HSE06+D3 gives SnS₂Cl₂ (P2₁/c, #14) a magnetization M of 0.00 μB per atom.
r2SCAN meta-GGA gives Ca₃PdSi (C2/m, #12) a magnetization M of 0.00 μB per atom.
r2SCAN meta-GGA predicts that Sr3YRhO6 (R-3c) has a magnetization M of 0.00 μB per atom.
r2SCAN+rVV10 gives ThTe₂ (P6₃/m, #176) a magnetization M of 0.00 μB per atom.
r2SCAN meta-GGA predicts that SrPdCl₄ (I4/mcm, #140) has a magnetization M of 0.00 μB per atom.
DFT (PBE) gives CsLaRu4Ge4 (P4/mmm) a magnetization M of 0.00 μB per atom.
r2SCAN meta-GGA gives ZrTi₂B₆ (P6/mmm, #191) a magnetization M of 0.00 μB per atom.
r2SCAN meta-GGA predicts that Nd₂NiSb₂ (P4̄m2, #115) (remark: 4f moments left out) has a magnetization M of 0.00 μB per atom.
r2SCAN meta-GGA gives Rb3RaH5 (P-3m1) a magnetization M of 0.00 μB per atom.
r2SCAN+rVV10 gives LaI₂ (I4/mmm, #139) a magnetization M of 0.00 μB per atom.
DFT (PBE) gives HoSbTe (Cmcm, #63) (remark: 4f moments left out) a magnetization M of 0.00 μB per atom.
r2SCAN meta-GGA predicts that Cs₂Cu₇Se₆ (R32, #155) has a magnetization M of 0.00 μB per atom.
r2SCAN meta-GGA gives LiBa4Cu3O6 (Im-3m) a magnetization M of 0.00 μB per atom.
r2SCAN meta-GGA gives HoWO₄Cl (C2/m, #12) (remark: 4f moments left out) a magnetization M of 0.00 μB per atom.
r2SCAN meta-GGA predicts that CaInCl3 (Cmcm) has a magnetization M of 0.00 μB per atom.
r2SCAN meta-GGA predicts that thenardite (Na₂SO₄) (Fddd, #70) has a magnetization M of 0.00 μB per atom.
r2SCAN+U predicts that Pb₂NiF₆ (I4/mmm, #139) has a magnetization M of 0.00 μB per atom.
r2SCAN meta-GGA predicts that Ho2Ni2In (Cmmm) (remark: 4f moments left out) has a magnetization M of 0.00 μB per atom.
DFT (PBE) gives RbBaPt₄ (F4̄3m, #216) a magnetization M of 0.00 μB per atom.
r2SCAN meta-GGA gives ZnIr₂Se₄ (C2/m, #12) a magnetization M of 0.00 μB per atom.
DFT (PBE) gives B2 PdIn a magnetization M of 0.00 μB per atom.
r2SCAN meta-GGA gives LaMgAlS₄ (Ama2, #40) a magnetization M of 0.00 μB per atom.
r2SCAN+rVV10 gives CrTh₂N₃ (Immm, #71) a magnetization M of 0.00 μB per atom.
r2SCAN meta-GGA gives LuSnSbO6 (P312) a magnetization M of 0.00 μB per atom.
HSE06+D3 gives Zn₂ZrON₂ (P3m1, #156) a magnetization M of 0.00 μB per atom.
DFT (PBE) predicts that CsPd₂Si₂ (I4/mmm, #139) has a magnetization M of 0.00 μB per atom.
r2SCAN+rVV10 gives Hf₂HgC (P6₃/mmc, #194) a magnetization M of 0.00 μB per atom.
r2SCAN meta-GGA predicts that MgSi2B2O8 (Pnma) has a magnetization M of 0.00 μB per atom.
optB86b-vdW gives Y₃PtTeI₂ (R3m, #160) a magnetization M of 0.00 μB per atom.
r2SCAN meta-GGA gives RbPd₅Pb₃ (P4/mmm, #123) a magnetization M of 0.00 μB per atom.
r2SCAN meta-GGA gives K3LaF6 (P21/c) a magnetization M of 0.00 μB per atom.
r2SCAN meta-GGA gives ScRhP (P-62m) a magnetization M of 0.00 μB per atom.